{"formula": "a-As23Ge27S6Se44", "xc": "r2SCAN+rVV10", "remark": "a learned potential made the glass", "density [g/cm^3]": 4.30}
{"formula": "a-B0.6Si0.4OxNy (N/(N+O) = 0.15)", "xc": "r2SCAN+rVV10", "remark": "a learned potential made the glass", "harmonic heat capacity at 500 K [J/(g K)]": 1.10, "harmonic heat capacity at 600 K [J/(g K)]": 1.20}
{"formula": "a-Si-Mg-La-O (cation ratio Si:Mg:La = 83:11:6)", "xc": "a learned potential", "density [g/cm^3]": 2.510, "atomic number density ρ0 [atoms/nm³]": 67.472, "mean coordination of the cations": 4.196}
{"formula": "a-Sn0.56Zn0.23In0.21O1.665", "xc": "r2SCAN+rVV10", "remark": "a learned potential made the glass; this method failed its lab check; its conductivities tend to be low", "harmonic (Allen-Feldman) thermal conductivity at 600 K [W m-1 K-1]": 0.889}